DFT results

harmonic transition-state theory on optB88-vdW//rev-vdW-DF2 predicts that cyclo[C(CH2CH3)CH2CH2CH2CH2CH2]* → cyclo[C(CH2CH3)CH2CH2CH2CH2CH]* + H* on Mo(110) (remark: the same calculation in rev-vdW-DF2 missed its lab check on barriers) has a log10 of the forward rate constant in s⁻¹ at 200 °C of 11.9, a log10 of the forward rate constant in s⁻¹ at 300 °C of 12.2, a log10 of the forward rate constant in s⁻¹ at 400 °C of 12.4 and a base-10 logarithm of the per-site reverse rate constant in s⁻¹ at 300 °C and unit coverages of 5.0.